Computed values

We ran DFT-PBE on L12 Fe3Ni (Pm-3m) (remark: doubtful: it includes the strain energy of another functional's geometry) and found that its formation energy is 0.09 eV per atom.
When InGaAsP (Pmm2) is calculated with PET-OMAD-S (machine-learned potential), the formation energy is -0.25 eV per atom.